First-principles data

An N atom (bonded to 2 C and Sn, and to W of the surface; one of 2 alike) of intact adsorbed Sn(NMe2)4 on bare (110)-oriented tungsten surface (0.88 nm⁻² coverage) was studied in RPBE ΔSCF on r2SCAN+rVV10 geometries (remark: its lab check passed, but had no case like this; at best metastable, as a reacted form is lower), where its binding energy of the N 1s photoemission line (zero at the Fermi level, calibrated using one measured line) equals 398.12 eV.
A surface Ti atom (bonded to 5 O, and to F of the adsorbate; 1.3 Å below the adsorbate-free surface's top heavy atom; one of 2 alike) beside reacted F2 (split into 2 × F (on Ti)) on TiO₂(001) (anatase, hydroxylated, terminal OH at 4.7 nm⁻²) (0.78 nm⁻² coverage) was studied in r2SCAN on r2SCAN+rVV10 geometries (remark: the real surface's full reconstruction is left out; other products may be lower), where its ground-state partial charge on Ti from Bader analysis equals 2.31 e, its QTAIM charge of Ti in the presence of the core hole, including the hole's charge equals 2.12 e and its difference between the highest and lowest initial-state Ti 2p3/2 shifts of like atoms equals 0.13 eV.
The band of the bend of OH bonded to two Hf (mixed with the Hf-O stretch of OH bonded to Hf; the 5th highest in wavenumber of 7 such; one mode per cell) at the reacting site before the step O-H* + O-Hf(OH)3* → (O)2Hf(OH)2* + H2O (earlier: HfCl4 binds at O-H and loses Cl as HCl, then H2O replaces the grafted group's Cl with OH, releasing HCl (three times)) on hydroxylated m-HfO₂(1̄11) with 2.3 terminal and 2.3 bridging OH groups per nm² (slab model with a cell area of 1.3 nm²) was studied in DFT-PBEsol (remark: not checked against measurements), where its IR intensity per cell with the field normal to the surface equals 160 km/mol.
Within r2SCAN+rVV10, a C atom (in C2H8NSi; bonded to 3 H and N; one of 2 alike) of reacted SiH3(NMe2) (split into C2H8NSi (on O) and H (on Si)) on dehydrated amorphous SiO₂ surface exposing strained silicon atoms and bearing 1.4 free OH groups per square nanometer (0.69 nm⁻² coverage) (remark: one small patch, and a learned potential made the glass; the surface is metastable, as it has a lower form; other products may be lower) is found to have a d_min(C–H) of 1.09 Å, a largest bond length d(C–H) of 1.10 Å, a bond distance R(C–N) of 1.45 Å and a height relative to the topmost heavy atom of the surface before adsorption of 1.1 Å.
polar orthorhombic (Pca21) HfO₂ with La on 6.25% of the cation sites and compensating vacancies on 1.56% of the O sites ((111) layer, +3% biaxial strain, one quasi-random Hf₃₀La₂O₆₃ structure, lowest polarization-inversion path found with no constraint on the path, 32 formula units) was studied in HSE06 on r2SCAN+rVV10 geometries (remark: not checked against measurements; its saddle is one of uniform reversal), where its transition-state energy for polarization switching, relative to the initial polar state equals 31.8 meV per formula unit.
Within DFT-r2SCAN, an O atom (bonded to 4 Zn; 3.24 Å from the defect) at an O vacancy (charge 0; the missing O was bonded to 4 Zn; nearest metals Zn at 1.6 Å, Zn at 1.7 Å, Zn at 1.7 Å, Zn at 2.0 Å and Zn at 3.1 Å) in a-GaZnO (Ga:Zn = 1:5) (remark: such values missed their lab check; a learned potential made the glass) is found to have a ¹⁷O quadrupolar coupling constant C_Q of 2.23 MHz and a η_Q of 0.28.
Within binary-encounter-Bethe (BEB) theory on G0W0 levels//ωB97X-D3(BJ), gaseous Si(NCO)2 (name: bis(isocyanato)silicon) (remark: not checked against measurements) is found to have an electron energy at the peak of the ionisation cross section of 84 eV.
Within LAK on r2SCAN geometries, an O atom (bonded to 4 In; 3.99 Å from the defect) at an O vacancy (charge +2; the missing O was bonded to 3 In and 1 Zn; nearest metals In at 2.3 Å, In at 2.5 Å, In at 2.6 Å, In at 2.8 Å and Zn at 2.9 Å) in a-InZnO (In:Zn = 2:1) (remark: such values missed their lab check; a learned potential made the glass; includes a lasting rearrangement of the glass) is found to have a ¹⁷O quadrupolar coupling constant C_Q of -3.01 MHz.
Within DFT-PBEsol, halite-structure MgO with 1 B plus 1 Li on the Mg sublattice, 16 formula units per cell (lowest-energy configuration found, zero stress, space group Cm, pseudocubic axes with a ≤ b ≤ c) (remark: the same calculation in PBEsol on the r2SCAN+rVV10 structure missed its lab check) is found to have an optical relative permittivity parallel to a of 3.16, a b-axis optical permittivity of 3.16 and a high-frequency dielectric constant along c of 3.18.
the reaction CHC* → CH* + C* on Al-terminated NiAl(100) was studied in optB88-vdW//rev-vdW-DF2 (remark: not checked against measurements), where its reaction energy with each species adsorbed separately equals -0.81 eV.
Within DFT-PBEsol, rutile TiO2 with 2 Sc for Ti and 1 O vacancy in 24 formula units (lowest arrangement found, stress-free, space group P1) (remark: not checked against measurements) is found to have a lowest Γ-point optical phonon frequency (71-atom cell, no LO-TO splitting) of 28 cm⁻¹ and a highest optic-mode wavenumber at the Brillouin-zone centre (cell of 71 atoms, LO–TO splitting omitted) of 846 cm⁻¹.
Within DFT-HSE06, a Sn–W defect pair (Sn_In–W_In) in InGaZnO₄ (IGZO) (No. 10) (cations ordered, sites In with 6 O at a mean 2.19 Å and In with 6 O at a mean 2.19 Å, net moment 1 μB at charge +3 and 2 μB at charge +2, taken in its metastable configuration at charge +3) (remark: the pair isn't bound at some charges) is found to have a ΔQ (+3/+2) of 2.27 amu^½ Å and a largest single-atom relaxation between charge states +3 and +2 of 0.15 Å.
Within B2GP-PLYP-D3(BJ)//ωB97X-D3(BJ), the gas-phase dissociative electron attachment e⁻ + Co(MeCp)(C4H6) → Co(MeCp)⁻ + 1,3-C4H6 (ligand: butadiene) (remark: not checked against measurements) is found to have a reaction threshold energy from thermochemistry at 0 K of 2.73 eV.
Within RPBE on rescaled r2SCAN geometries, Bᵢ diffusion in Ta₂C (tantalum hemicarbide) (No. 164) (remark: not checked against measurements; a lower path may have been missed) is found to have an activation energy for migration in the (001) plane neglecting zero-point energy of 3.64 eV and a ZPE-corrected (001) in-plane migration barrier (ZPE from r2SCAN) of 3.60 eV.
An ordered monolayer of the phosphonic acid C11H26NO3P (R-PO(OH)2 → RPO3H* + H*, R = 11-aminoundecyl, H* on a surface anion) on uncovered (110) surface of SnO₂ with the rutile structure (4.66 × 10¹⁴ molecules/cm², 2 per cell) was studied in rev-vdW-DF2 (remark: not checked against measurements; sensitive to the slab's thickness; not every molecule is bonded to the surface; a proton has passed between the heads, so the equation gives their average form), where its per-molecule reaction energy ΔE_r (from the uncoated surface and gaseous reactant, ΔE_r < 0 favorable) equals -3.52 eV and its grafting energy per unit area from the vapour onto the ungrafted surface (negative = favourable) equals -16.4 eV/nm².
Within TASK, a Si vacancy with added 4 H near the interface of SiO2 on the polar faces of 4H-SiC (0.7 Å into the 4H-SiC from interface 1, the Si face, (0001), of 4H-SiC against SiO2) (remark: one site in one model; one charge is only metastable; the defect moves or rebonds away from this site; includes a wider rearrangement of the stack; its depth differs with its charge; the same calculation in HSE06 missed its lab check) is found to have a defect level (+4/+3) above E_V of 4H-SiC of -0.26 eV and a defect level (+4/0) above E_V of 4H-SiC of -1.58 eV.
An O atom (neighbours Zn at 1.89 Å (which has 4 O), Zn at 1.91 Å (4 O), In at 2.03 Å (6 O)) in amorphous indium gallium zinc oxide with an atomic ratio of In:Ga:Zn = 1:1:2 (pristine structure from quench run 5, 1 eV line broadening, absolute energy scale set by the measured peak of ZnO) was studied in r2SCAN with a full core hole (remark: such values missed their lab check; a learned potential made the glass), where its location of the 5th of 5 maxima in the O K-edge absorption cross-section equals 543.4 eV.
a Janus WSSe homobilayer with atomic sequence S-W-Se-Se-W-S and stacking sequence AbA BcB from bottom to top (in-plane lattice strained -4% along both axes, site letters run upward, cations lowercase and anions uppercase) was studied in HSE06 on r2SCAN+rVV10 geometries (remark: not checked against measurements), where its calculated VBM–CBM gap equals 1.95 eV.
the reaction Si₂H₆* → SiH₃SiH₂* + H* on Ni/Si-terminated NiSi(111) precovered with 1.9 (Cp) per nm² (periodic surface cell of 1.54 square nanometres) was studied in rev-vdW-DF2 (remark: getting through the layer probably has a higher barrier), where its Si-H bond length in the transition state (breaking bond) equals 1.91 Å, its absolute value of the transition-state imaginary frequency, frozen slab equals 117 cm⁻¹, its Bader charge on the adsorbate in the transition state (net) equals -0.44 e and its ZPE difference between transition state and initial state equals -0.07 eV.
Within r2SCAN+rVV10, the reaction SiH4(g) → SiH3* + H* (dissociative adsorption; SiH3 goes to the In atom and H to the N atom) at two top atoms that face each other across a trough (bare In and bare N) on clean (101̄0) surface of InN (1.61 nm² simulation cell) (remark: this method missed its lab check on barriers; a lower path may exist) is found to have an activation barrier relative to the adsorbed state of 0.46 eV, a ΔE_TS with reactants at infinite separation as reference of -0.01 eV and an overall energy barrier (largest rise from any state to a later one) of 0.46 eV.
the step TaI₅* + Al* → TaI₄* + AlI* on Al-terminated Al₃Ta(110) at a pre-existing Al coverage of 17.2 per nm² (periodic surface cell of 1.4 square nanometres) was studied in harmonic transition-state theory on optB88-vdW//rev-vdW-DF2 (remark: the same calculation in rev-vdW-DF2 missed its lab check on clean surfaces' barriers; the surface itself rearranges; close to its periodic image, so may depend on the cell's size; the barrier may be too low, as DFT didn't follow the whole path; a lower minimum lies just before the saddle; DFT didn't follow the whole path; may be too fast, as any rise to the separated fragments isn't counted), where its lg(k_f/s⁻¹) at 200 °C, site-normalised, unit coverages equals 9.4, its lg(k_f/s⁻¹) at 300 °C, site-normalised, unit coverages equals 9.9 and its lg(k_f/s⁻¹) at 400 °C, site-normalised, unit coverages equals 10.3.
the fourth transition state in the aqueous cleavage of the Si-N bond of SiF3-NHCH3 (a cluster model of SiCN) by H3PO4 (3 further explicit waters, etchant at 1 mol/L, associative path; at this point: H transfer) was studied in ωB97M-V/SMD//B3LYP-D4, where its Wiberg bond index of the Si–N bond to the leaving group equals 0.44, its IAO-derived charge of the silicon center equals 1.93 e and its charge of the departing N atom in the intrinsic atomic orbital basis equals -0.61 e.
Within r2SCAN+rVV10, the band of the Al-N stretch of NH2 bonded to Al (mixed with the motion of the slab's own bonds; rock of NH2 bonded to Al; 4 modes per cell) at the reacting site before the step N-H* + Hf(NMe2)4 → N-Hf(NMe2)3* + HNMe2 on AlN(101̄0) with 1 ML NH₂ atop surface Al and 1 ML H atop surface N (one per site) (slab model with a cell area of 0.9 nm²) is found to have an average interatomic distance in the bonds that stretch of 1.829 Å, a longitudinal interatomic force constant (Cartesian IFC) of the bond of 15.4 eV/Å² and a band composition (share of the assigned motion) of 70 %.
The band of the rock of NH2 bonded to Si (mixed with the motion of the slab's own bonds; 7 modes per cell) at the reacting site before the step N-H* + MoCl5 → N-MoCl4* + HCl on β-Si₃N₄(0001) surface terminated with 6.0 NH₂ and 6.0 NH per nm² (slab model with a cell area of 1.5 nm²) was studied in DFT-PBEsol (remark: not checked against measurements), where its IR intensity per cell with the field normal to the surface equals 6.3 km/mol.